Calculated properties

According to ωB97X-D3(BJ), gaseous ZnH2⁺ (doublet, cation of: zinc dihydride) has a Zn-H distance (center to ligand) of 1.633 Å and a H-Zn-H angle of 132 degrees.
According to ωB97X-D3(BJ), gaseous ZnHCl⁺ (doublet, cation of: chlorohydridozinc) has a Zn-H distance of 1.509 Å, a Zn-Cl distance of 2.351 Å and a Cl-Zn-H angle of 180 degrees.
At the ωB97X-D3(BJ) level, gaseous ZnH(OEt)⁺ (doublet, cation of: ethoxohydridozinc) shows a Zn-H distance (center to ligand) of 1.502 Å, a Zn-O distance of 1.929 Å and a H-Zn-O angle of 179 degrees.
According to PBE0-D3(BJ), gaseous ZnH(hmds) (hmds: bis(trimethylsilyl)amido) has a Zn-H distance (centre to ligand) of 1.504 Å, a Zn-N distance (centre to ligand) of 1.823 Å, an intrinsic atomic orbital charge on the central Zn of 1.18 e and a Bader charge on the central Zn of 0.89 e.
According to ωB97X-D3(BJ), gaseous ZnH(SiMe3)⁻ (doublet, anion of: hydrido(trimethylsilyl)zinc) (remark: the ion is at best metastable) has a Zn-H distance (center to ligand) of 1.618 Å, a Zn-Si distance of 2.416 Å and a H-Zn-Si angle of 137 degrees.
According to PBE0-D3(BJ), gaseous ZnH(NHtBu) has a Zn-H distance (centre to ligand) of 1.503 Å, a Zn-N distance (centre to ligand) of 1.801 Å, an intrinsic atomic orbital charge on the central Zn of 1.18 e and a Bader charge on the central Zn of 0.88 e.
According to PBE0-D3(BJ), gaseous ZnH has a Zn-H distance (centre to ligand) of 1.599 Å, an intrinsic atomic orbital charge on the central Zn of 0.54 e and a Bader charge on the central Zn of 0.32 e.
According to ωB97X-D3(BJ), gaseous ZnH(tBu) (name: (tert-butyl)hydridozinc) has a Zn-H distance (center to ligand) of 1.546 Å, a Zn-C distance (center to ligand) of 1.972 Å and a C-Zn-H angle of 180 degrees.
At the PBE0-D3(BJ) level, gaseous [ZnHF]2 shows a Zn-H distance (centre to ligand) of 1.506 Å, a Zn-F distance (centre to ligand) of 1.935 Å, an intrinsic atomic orbital charge on the central Zn of 1.26 e, a Bader charge on the central Zn of 1.06 e and a distance between the two central atoms of 2.962 Å.
At the PBE0-D3(BJ) level, gaseous ZnHPh shows a Zn-H distance (centre to ligand) of 1.522 Å, a Zn-C distance (centre to ligand) of 1.920 Å, an intrinsic atomic orbital charge on the central Zn of 1.10 e and a Bader charge on the central Zn of 0.79 e.
At the ωB97X-D3(BJ) level, the reactant complex of the gas-phase ligand exchange WH2Cp2 + Zn(C2H5)2 → WH(C2H5)Cp2 + ZnH(C2H5) (spin multiplicity 1) shows a Zn-H distance (bond that the reaction forms) of 2.06 Å and a Zn-H Mayer bond order (bond that the reaction forms) of 0.17.
According to ωB97X-D3(BJ), gaseous ZnH(OSiMe3) (name: hydrido(trimethylsiloxo)zinc) has a Zn-H distance (center to ligand) of 1.514 Å, a Zn-O distance of 1.764 Å and a H-Zn-O angle of 178 degrees.
At the ωB97X-D3(BJ) level, gaseous ZnH(OSiMe3)⁺ (doublet, cation of: hydrido(trimethylsiloxo)zinc) shows a Zn-H distance (center to ligand) of 1.503 Å, a Zn-O distance of 1.812 Å and a H-Zn-O angle of 180 degrees.
At the ωB97X-D3(BJ) level, gaseous ZnHPh⁻ (doublet, anion of: hydrido(phenyl)zinc) (remark: the ion is at best metastable) shows a Zn-H distance (center to ligand) of 1.630 Å, a Zn-C distance (center to ligand) of 2.041 Å and a C-Zn-H angle of 125 degrees.
At the PBE0-D3(BJ) level, gaseous [ZnHBr]2 shows a Zn-H distance (centre to ligand) of 1.524 Å, a Zn-Br distance (centre to ligand) of 2.442 Å, an intrinsic atomic orbital charge on the central Zn of 1.16 e, a Bader charge on the central Zn of 0.87 e and a distance between the two central atoms of 3.315 Å.
At the ωB97X-D3(BJ) level, gaseous ZnHMe (name: hydrido(methyl)zinc) shows a Zn-H distance (center to ligand) of 1.542 Å, a Zn-C distance of 1.942 Å and a C-Zn-H angle of 180 degrees.
According to ωB97X-D3(BJ), gaseous ZnH(NEt2)⁺ (doublet, cation of: (diethylamido)hydridozinc) has a Zn-H distance (center to ligand) of 1.510 Å, a Zn-N distance of 1.948 Å and a H-Zn-N angle of 180 degrees.